DFT results

Calculations on an O vacancy near the interface of Al2O3 on 4H-SiC(0001) (1.8 Å into the amorphous Al2O3 from interface 2, the C face, (000-1), of 4H-SiC against Al2O3, at a site bonded to 3 Al) with r²SCAN (remark: one site in one model; the glass itself may hold the carrier; the same calculation in HSE06 missed its lab check) yield an E(+1/0) − EV in terms of the 4H-SiC valence band edge of 0.75 eV and an E(0/-1) − EV in terms of the 4H-SiC valence band edge of 1.99 eV.

With HISS, we obtain for the Si-for-C substitution in the near-interface region of the SiO2/4H-SiC(11-20) stack (0.3 Å into the 4H-SiC from interface 2, at a site bonded to 1 O + 3 Si) (remark: one site in one model; a metastable level in HSE06; includes a wider rearrangement of the stack; its depth differs with its charge; the same calculation in HSE06 missed its lab check) an E(-1/-2) − EV in terms of the 4H-SiC valence band edge of 3.06 eV.